DFT results

Q: What does r2SCAN give for an O atom (bonded to 3 In and 1 Zn; 3.05 Å from the defect) at an O vacancy holding one H (charge +1; as H on metal; the missing O was bonded to 3 In and 1 Ga; nearest metals Ga at 1.9 Å, In at 2.3 Å, In at 2.4 Å, In at 2.5 Å and In at 3.0 Å) in low-density amorphous structure of InGaZnO4 at 5.53 grams per cubic centimetre (remark: such values missed their lab check; a learned potential made the glass)?
A: The C_Q(¹⁷O) is -1.14 MHz and the η (EFG) is 0.67.